formula, space group, case, functional, remark, result
Σ59 (553)[1-10] symmetric tilt grain boundary in bcc W, -, -, LAK + Landauer transport, the same calculation in r2SCAN missed its lab check, Sharvin-corrected specific resistance 1.97 fΩ m²; mean electron reflection probability 59.0 %; ballistic Landauer conductance per unit area 0.2995 ×10¹⁵ S/m²
(110) ZnF2 surface, -, "reaction Zn* + 2 F* + 2 SiCl4(g) → Zn vacancy + ZnCl2(g) + 2 SiFCl3(g) at a top Zn atom (originally bonded to 5 F), 1.65 nm² cell", r2SCAN+rVV10, this method missed its lab check on which materials etch, overall reaction energy per atom removed 1.63 eV
reaction Si2H6* → 2 SiH3* on Si-terminated ZrSi2(021) (axes c < a < b), -, -, optB88-vdW//rev-vdW-DF2, the same calculation in rev-vdW-DF2 missed its lab check; DFT didn't follow the whole path, E_TS relative to the gas-phase reactant -0.42 eV
"a rearranged form of bare monoclinic HfO2(001), after adsorbing 11.4 HBr per nm²", -, 1.05 nm² cell, RPBE//r2SCAN+rVV10, "a rebuilt layer, which a real surface needn't reach", surface-modification-induced change in vacuum level relative to the electrostatic potential at the slab center 0.67 eV
bare amorphous InGaZnO4, -, "Si atom (bonded to H and 3 N, and to O of the surface) of intact adsorbed SiH(NMe2)3, coverage 0.86 per nm²", r2SCAN ΔSCF on r2SCAN+rVV10 geometries, "not checked against measurements; one small patch, and a learned potential made the glass; at best metastable, as a reacted form is lower; a bond of the surface opens", core-level Si 2p3/2 binding-energy shift (relative to Si bonded to H and 3 N in gaseous SiH(NMe2)3) 0.84 eV; initial-state part of the Si 2p3/2 shift (relative to Si bonded to H and 3 N in gaseous SiH(NMe2)3) 2.04 eV; final-state (screening) part of the Si 2p3/2 shift (relative to Si bonded to H and 3 N in gaseous SiH(NMe2)3) -1.20 eV
amorphous Al2O3 with 7.2 OH per 100 Å² of surface, -, "reaction O-H* + MoOF4 → O-MoOF3* + HF at a full inhibitor layer of acetylacetone (enol) (bound by Hacac + OH* → C5H7O2* + H2O; 3.6 per nm²), less one molecule per cell,, 1.11 nm² cell, gas at 10 Pa", transition-state theory on rev-vdW-DF2//r2SCAN+rVV10, not checked against measurements; one patch of a glass that a learned potential made; the slab has a lower form; with estimated vibrations, Arrhenius-form activation energy for release of the gaseous product from the surface at 400 °C 0.27 eV; base-10 logarithm of the product desorption rate constant in s⁻¹ at 400 °C 12.2
"uncovered, distorted (100) face of TaN in its cubic phase", -, "Si atom (in C3H9Si; bonded to 3 C, and to Ta of the surface) of reacted SiMe3(NHSiMe3) (split into C3H10NSi (on Ta) and C3H9Si (on Ta)), coverage 0.65 per nm²", r2SCAN+rVV10, "the thin slab distorts; the surface is metastable, as it has a lower form; other products may be lower", "distance from Si to its nearest bonded C neighbour 1.89 Å; length of the longest silicon–carbon bond 1.92 Å; distance from adsorbate Si to the bonded surface Ta atom 2.67 Å; height along the surface normal, measured from the adsorbate-free slab's topmost heavy atom 2.0 Å"
"Nb,N-codoped t-ZrO2 (P42/nmc) with 3.12% Nb on the cation sublattice and 1.56% N on the anion sublattice", -, "stress-free, one quasi-random Zr31NbO63N cell", LDA, not checked against measurements, calculated band gap (counting any defect levels) 3.44 eV
gaseous CF3CFCHCH2, -, -, ωB97M-V//ωB97X-D3(BJ), not checked against measurements, adiabatic electron affinity (AEA) 1.51 eV
dissociative ionization of gaseous ScCl2(SH) to ScCl2⁺ + SH + 2e⁻ by electron impact, -, -, r2SCAN-D4//ωB97X-D3(BJ), not checked against measurements, thermochemical onset at 0 K 10.96 eV
gaseous YCl3(NHMe2), -, name: trichloro(dimethylamine)yttrium, ωB97M-V without VV10//ωB97X-D3(BJ), not checked against measurements, mean electronic polarisability at zero frequency 16.9 Å^3
Cu(C2H5) on Cu(111), -, -, rev-vdW-DF2, this method missed its lab check, formation energy referenced to solid Cu and gas-phase CH4 and H2 2.10 eV
layered hexagonal (held flat) Al0.83Sc0.17N with Gd on 12.5% of the cation sites, -, "stress-free, one quasi-random Al34Sc8Gd6N48 cell", HSE06 on r2SCAN+rVV10 geometries, this method missed its lab check; 4f levels left out, calculated band gap (counting any defect levels) 2.68 eV
gas-phase dissociation PtHMe3⁻ → PtHMe2⁻ + CH3, -, -, ωB97M-V//ωB97X-D3(BJ), not checked against measurements, 0 K dissociation energy 1.34 eV
cubic molybdenum, "Im-3m, No. 229", bound vacancy–sulfur pair, RPBE on rescaled r2SCAN geometries, not checked against measurements, base-10 logarithm of the number of vacancies per host atom needed to bind half of the sulfur atoms at 100 °C -73.2; base-10 logarithm of the number of vacancies per host atom needed to bind half of the sulfur atoms at 400 °C -41.3; base-10 logarithm of the number of vacancies per host atom needed to bind half of the sulfur atoms at 800 °C -26.5
MoF6 adsorbed on α-cristobalite SiO2(101) with 2.4 OSiMe3 and 2.4 OH per nm², -, "coverage 0.61 per nm², intact", rev-vdW-DF2//r2SCAN+rVV10, not checked against measurements; one of several forms of this termination, binding energy to the surface (negative if bound) -0.23 eV